DFT results

| Formula | Case | Functional | Oxygen–carbon bond length [Å] | O–Al(surf) bond length [Å] | Vertical distance above the highest heavy atom of the adsorbate-free surface [Å] |
|---|---|---|---|---|---|
| bare α-Al2O3 (0001) substrate | O atom (bonded to C, and to Al of the surface) of intact adsorbed HCHO, coverage = 0.73/nm2 | r2SCAN+rVV10 | 1.36 | 1.75 | 2.0 |